compound & system & functional & remark & C_Q(⁷¹Ga) [MHz] & quadrupole asymmetry parameter η \\
\hline
amorphous InGaZnO4 & Ga atom (bonded to 4 O; 3.81 Å from the defect) at an O vacancy holding two H (charge +2; as one H on metal and a hydroxyl; the missing O was bonded to 3 In and 1 Zn; nearest metals In at 2.0 Å, In at 2.3 Å, In at 2.4 Å, Zn at 2.4 Å and Zn at 3.0 Å) & DFT (r2SCAN) & such values missed their lab check; a learned potential made the glass & -13.8 & 0.51 \\